Q: What does WC give for monoclinic Ag3AuPd4V4 (#5)?
A: The magnetic moment per atom is 0.00 μB/atom.

Task: estimate the DFT (r2SCAN) result for a (110) film of MgZnTe2 (about 11 Å thick, with Se for the outermost Te).
Answer: ionization potential (IP) 5.70 eV